Simulation summary

1. HfB₂ (P6/mmm, hexagonal), oxygen trapped by the hafnium vacancy, oxygen with 1 B in its first coordination shell: DFT-r2SCAN shortest O-B distance 1.44 Å, distance of O from the nearest ideal Hf site (a vacated one) 1.37 Å